First-principles data

[r2SCAN] amorphous Ga-Zn mixed oxide with a molar Ga-to-Zn ratio of 2:1, O atom (bonded to 1 Ga and 2 Zn; 3.98 Å from the defect) at interstitial H (charge +1; as a hydroxyl; nearest metals Ga at 2.4 Å, Zn at 2.5 Å, Ga at 2.5 Å, Ga at 2.6 Å and Zn at 3.3 Å) (remark: such values missed their lab check; a learned potential made the glass): quadrupole coupling C_Q of ¹⁷O = 5.62 MHz, field-gradient asymmetry η = 0.15